Computed values

PBEsol run on ordered ScTe0.75Se0.25 (space group Pm-3m) (remark: doubtful: the cell and its end members may not have kept one structure) finished: energy of mixing from ScSe and ScTe in the Fm-3m structure = 45.43 meV/atom
HSEsol run on Ag4Si (space group P-421c), (110) surface, 7.7 Å film finished: calculated band gap = 0.00 eV
optPBE-vdW run on (100) orthorhombic LuFeO3 surface (space group Pnma), 11.0 Å film finished: density of states within about 0.2 eV of the Fermi level = 0.541 states/eV per atom, spin polarisation near the Fermi level = -50.05 %, largest spin moment on one atom = 3.349 μB
r2SCAN run on (010) double perovskite Sr2ScSbO6 surface (space group P2_1/c), 8.5 Å film finished: ionization energy = 6.26 eV
r2SCAN run on W8Ru (space group I4/mmm), (110) surface, 13.3 Å film finished: work function = 5.06 eV
PBEsol+D3(BJ) run on ordered Cd0.25Hg0.25Zn0.5Te (space group Cm) (remark: doubtful: it includes the strain energy of another functional's geometry) finished: energy of formation = -0.11 eV/atom
r2SCAN run on (11-20) Zr3TaC2N2 surface (space group R-3m), 8.0 Å film finished: density of states within about 0.2 eV of the Fermi level = 0.387 states/eV per atom
HSE12 run on (100) LaSnSe surface (space group P4/nmm), 4.2 Å film (remark: doubtful) finished: electron affinity = 4.35 eV